Computed values

r2SCAN+rVV10 run on Sb on S's site in free-standing monolayer 2H-MoS2 (remark: a lower bound, as the guest's own compounds aren't counted; not checked against measurements) finished: neutral defect formation energy under Mo-rich conditions, with μ_Sb referenced to solid Sb = 1.16 eV, neutral defect formation energy under S-rich conditions, with μ_Sb referenced to solid Sb = 2.55 eV
rev-vdW-DF2 run on P substitutional at the S site of freestanding single-layer 2H-WS2 (remark: not checked against measurements) finished: formation energy when neutral (from black P and α-S) = 2.08 eV
r2SCAN+rVV10 run on N on Se's site in free-standing monolayer WSe2 (2H) under 2% biaxial compression (remark: not checked against measurements) finished: E^f[D^0] with N2 gas and solid Se as reservoirs = 0.94 eV